Pt3 Se7 Te1 Ti1 [Cm, no. 8], 2D form, layer number N = 1 by rVV10 -> cleavage energy 0.45 J/m2
Rb1 Sb1 Te2 [R3m, no. 160] by DFT (PBEsol) -> C13 18.98 GPa, C33 48.78 GPa, C44 16.99 GPa, Poisson's ratio (Voigt–Reuss–Hill average) 0.275, polycrystalline longitudinal elastic wave velocity v_l 3.016 km s⁻¹, polycrystalline shear wave velocity 1.680 km s⁻¹